Simulation summary

1. breaking of the silicon-silicon bond in SiH(SiH$_3$)$_2$-SiH$_3$ (a molecular model of silicon) by HF under aqueous conditions, adduct-free direct pathway, 1 M etchant, 2 added explicit waters: LC-ωPBE-D3(BJ)/SMD//B3LYP-D4 (remark: this method missed its lab check; the change with temperature is unreliable) decadic logarithm of the Eyring–Polanyi rate per bond in s⁻¹ at 80 °C with etchant at 1 mol dm⁻³ -10.5